Simulation summary

r²SCAN run on CsRbZnS (F-43m) finished: D_calc = 3.776 g/cc, average nearest-neighbor distance ⟨dNN⟩ = 3.560 Å, lattice parameter a = 8.220 Å, mean distance between the sulfur site and the 8 closest atoms = 3.560 Å
r²SCAN run on monoclinic Mg8Ni3Rh (C2/m) finished: D_calc = 3.953 g/cc, average nearest-neighbor distance ⟨dNN⟩ = 2.625 Å, lattice parameter a = 8.703 Å, cell parameter along the b axis = 8.708 Å, lattice constant c = 5.685 Å, β (conventional cell) = 112.6 degrees
HSE06+D3 run on orthorhombic I3F (Cmc2_1) finished: D_calc = 4.249 g/cc, average nearest-neighbor distance ⟨dNN⟩ = 2.395 Å, lattice parameter a = 8.079 Å, cell parameter along the b axis = 9.410 Å, lattice constant c = 8.219 Å, average first-shell bond length around the I site = 2.527 Å
r²SCAN run on tetragonal HgCdC4N4S4 (I-4) finished: D_calc = 3.160 g/cc, average nearest-neighbor distance ⟨dNN⟩ = 1.476 Å, lattice parameter a = 11.62 Å, mean distance between the cadmium site and the 4 closest atoms = 2.178 Å [measured: density 3.3 g/cm³ (single crystal, measured density), a = 11.487 Å (tetragonal)]
r²SCAN run on Cs3TeF (Pm-3m) finished: D_calc = 4.526 g/cc, average nearest-neighbor distance ⟨dNN⟩ = 3.167 Å, lattice parameter a = 5.849 Å, mean distance between the cesium site and the 2 closest atoms = 2.924 Å
r²SCAN run on monoclinic TaNbVSi6 (P2) finished: D_calc = 6.555 g/cc, average nearest-neighbor distance ⟨dNN⟩ = 2.518 Å, lattice parameter a = 4.686 Å, cell parameter along the b axis = 6.489 Å, lattice constant c = 4.730 Å, β (conventional cell) = 119.7 degrees
r²SCAN run on tetragonal TaZnGe2 (P4/mmm) finished: D_calc = 9.934 g/cc, average nearest-neighbor distance ⟨dNN⟩ = 2.786 Å, lattice parameter a = 4.777 Å, lattice constant c = 2.869 Å, mean distance between the germanium site and the 12 closest atoms = 2.898 Å
r²SCAN run on tetragonal K2TeBr4I2 (I4/m) finished: D_calc = 3.841 g/cc, average nearest-neighbor distance ⟨dNN⟩ = 2.948 Å, lattice parameter a = 7.637 Å, lattice constant c = 11.55 Å, mean distance between the potassium site and the 8 closest atoms = 3.663 Å
PBEsol run on monoclinic Al3ZnP2 (C2/m) finished: D_calc = 3.516 g/cc, average nearest-neighbor distance ⟨dNN⟩ = 2.511 Å, lattice parameter a = 22.42 Å, cell parameter along the b axis = 3.249 Å, lattice constant c = 5.575 Å, β (conventional cell) = 104.3 degrees
r²SCAN run on orthorhombic Ba2Zn4AlGaSn2 (Amm2) finished: D_calc = 6.034 g/cc, average nearest-neighbor distance ⟨dNN⟩ = 2.830 Å, lattice constant c = 11.18 Å, mean nearest-neighbour (NN) distance of aluminum for a coordination number of 5 = 2.680 Å, mean nearest-neighbour (NN) distance of gallium for a coordination number of 5 = 2.652 Å
r²SCAN run on orthorhombic Ag3Au5 (Amm2) finished: D_calc = 15.56 g/cc, average nearest-neighbor distance ⟨dNN⟩ = 2.854 Å, lattice parameter a = 4.830 Å, cell parameter along the b axis = 5.713 Å, lattice constant c = 10.12 Å, mean nearest-neighbour (NN) distance of gold for a coordination number of 12 = 2.913 Å
r²SCAN run on cubic Mg4P6As12S (I-43m) finished: D_calc = 3.367 g/cc, average nearest-neighbor distance ⟨dNN⟩ = 2.326 Å, lattice parameter a = 10.62 Å, mean distance between the arsenic site and the 2 closest atoms = 2.286 Å
PBEsol run on La2CuSi (Pmm2) finished: D_calc = 6.738 g/cc, average nearest-neighbor distance ⟨dNN⟩ = 2.844 Å, lattice parameter a = 3.891 Å, cell parameter along the b axis = 4.496 Å, lattice constant c = 5.204 Å, mean distance between the silicon site and the 12 closest atoms = 3.204 Å
r2SCAN+D3(BJ) run on triclinic Na2PtIBr5 (P1) finished: D_calc = 4.901 g/cc, average nearest-neighbor distance ⟨dNN⟩ = 2.606 Å, lattice parameter a = 7.084 Å, cell parameter along the b axis = 7.122 Å, lattice constant c = 7.185 Å, average nearest-neighbor distance for iodine atoms = 2.651 Å
r²SCAN run on cubic Rh4Sn3Pb5 (P-43m), +1.2% uniaxial strain along [110] finished: D_calc = 10.76 g/cc, average nearest-neighbor distance ⟨dNN⟩ = 2.797 Å, d_min(Pb–first shell) = 2.753 Å, longest Pb–neighbour distance in the first coordination sphere = 3.285 Å, mean transverse normal strain = -0.532 %
r²SCAN run on cubic NiAl2 (Fm-3m) finished: D_calc = 4.175 g/cc, average nearest-neighbor distance ⟨dNN⟩ = 2.441 Å, lattice parameter a = 5.638 Å, mean distance between the nickel site and the 8 closest atoms = 2.441 Å